Calculated properties

Calculations on CdPSeTl in R3m, rhombohedral with PET-MAD-S 1.6 (machine-learned potential) yield an incompressibility of 51 GPa.
Calculations on Ca2IrH5 in I4mm with SOGGA yield an incompressibility of 56 GPa.
Calculations on O₆SrTe₂ in R3, rhombohedral with MACE-MPA-0+D3(BJ) (machine-learned potential) yield an incompressibility of 52 GPa.
Calculations on AlCHfTa in P6̄m2, hexagonal with GGA-PBEsol yield an incompressibility of 176 GPa.